Crystal, Space group, Case, Method, Remark, Result
Hg2LaTl, Fm-3m, "V_Tl^0, 32-atom supercell, referenced to the pure elements", LDA, doubtful: it includes the strain energy of another functional's geometry, ΔE_f 1.23 eV
CoPt2, P-62m, -, HISS, "doubtful: the run may have ended in a false, metastable or unconverged electronic or spin state", N(E) within ~0.2 eV of E_F 0.322 states/eV per atom; spin polarisation of the electronic states near the Fermi level -44.40 %; max. atomic spin moment m_s 2.490 μ_B
Ba2CaTeO6, Fm-3m, "(110) surface, 11.8 Å film", HSE06, -, surface energy γ 1.14 J/m²
BiSbSeTe2, -, "Se_Te^0 (site 1 of 4) in a sheet, 20-atom supercell", LAK, doubtful, ionization energy 5.59 eV
Mn2Co4Ga2C, I4/mmm, "(101) surface, 16.8 Å film", PBEsol, -, theoretical bandgap 0.00 eV
(001) Au2Ni surface, C2/m, 20.1 Å thick film, HISS, doubtful, work function 4.69 eV
Sc2Si3, Fdd2, -, r²SCAN+SOC, -, N(E) within ~0.4 eV of E_F 0.357 states/eV per atom
(110) AgBa5 surface, P4/mmm, 8.8 Å thick film, r2SCAN, -, work function 2.29 eV
NbMo2CrN4, P3m1, "B substituting for N (next to 6 Mo), 1 in 16", r2SCAN, -, ΔE_sub 0.37 eV
Pd6AgSb, P4/mmm, -, HSE06, -, N(E) within ~0.4 eV of E_F 0.492 states/eV per atom
HfSeTe2, Pm, -, HSE06+D3(BJ), -, formation energy per atom -0.90 eV/atom
CaSr4Zn, P4/mmm, -, PBEsol, -, elastic stiffness coefficient c33 24.52 GPa; elastic stiffness coefficient c44 12.37 GPa; VRH Poisson's ratio 0.239; longitudinal acoustic velocity (polycrystalline average) 3.173 km s⁻¹; shear sound speed (polycrystalline) 1.858 km s⁻¹; θ_D from elastic constants 177.0 K
(001) MoV10 surface, C2/m, 11.2 Å thick film, HISS, -, theoretical bandgap 0.00 eV
EuH2, Pnma, -, BEEF-vdW, doubtful: it includes the strain energy of another functional's geometry, formation energy per atom -0.54 eV/atom
Sr4Sb2O, I4mm, "(100) surface, 9.9 Å film", HSE06, -, theoretical bandgap 0.77 eV
As3GaIn3P, P4/mmm, -, PET-OMat-S (machine-learned potential), -, mean atomic volume 22.2 Å³ per atom